Within r2SCAN ΔSCF on r2SCAN+rVV10 geometries, a surface Al atom (bonded to 5 O; 2.4 Å below the adsorbate-free surface's top heavy atom) beside reacted BCl3 (split into BCl2 (on Al and O) and Cl (on Al)) on clean a-Al2O3 slab (surface coverage 0.90 nm⁻²) (remark: its lab check passed, but had no case like this; one small patch, and a learned potential made the glass; other products may be lower) is found to have an Al 2p3/2 binding energy shift relative to the substrate peak of 0.06 eV, an initial-state contribution to the substrate-referenced aluminum 2p3/2 binding-energy shift of -0.06 eV and an Al 2p3/2 XPS shift due to final-state effects, measured from the substrate's own peak of 0.12 eV.